Task: estimate the r2SCAN+rVV10 result for Sr₂SiS₄ [P2₁/m].
Answer: B0 41 GPa

Q: What does r2SCAN meta-GGA give for ZnBeGe₂N₄ [I4̄]?
A: The B0 is 197 GPa.

Task: estimate the r2SCAN+rVV10 result for IrSbSe₄ [C2/m].
Answer: B0 32 GPa

Q: What does GGA-PBEsol give for NbMoB [Cmcm]?
A: The B0 is 276 GPa.

Task: estimate the r2SCAN meta-GGA result for MgSb₂(PO₄)₂(OH)₂ [P1].
Answer: B0 34 GPa

Q: What does r2SCAN+rVV10 give for UBr₃F [C2/m]?
A: The B0 is 14 GPa.

Q: What does r2SCAN+rVV10 give for Ti₄In₂CO [P3̄m1]?
A: The B0 is 141 GPa.

Q: What does r2SCAN meta-GGA give for LaAgAl₂ [R3̄m]?
A: The B0 is 78 GPa.

Task: estimate the r2SCAN meta-GGA result for Ti₄VGe₃ [P3̄1m].
Answer: B0 145 GPa

Q: What does r2SCAN+rVV10 give for Hg3Cd8OsSe12 [P1]?
A: The B0 is 51 GPa.

Task: estimate the r2SCAN+rVV10 result for BiSc₃Te₂ [C2/m].
Answer: B0 68 GPa

Task: estimate the r2SCAN meta-GGA result for LaNi2Cu3 [P6/mmm].
Answer: B0 126 GPa

Task: estimate the r2SCAN+rVV10 result for Tm₃N₂ [P3̄m1].
Answer: B0 120 GPa

Task: estimate the r2SCAN meta-GGA result for Ba₂Pd₃P₃ [Immm].
Answer: B0 88 GPa

Task: estimate the r2SCAN+rVV10 result for CaZr₃N₄ [I4/mmm].
Answer: B0 231 GPa

Q: What does r2SCAN meta-GGA give for MnFe6Ga6 [R-3m]?
A: The B0 is 121 GPa.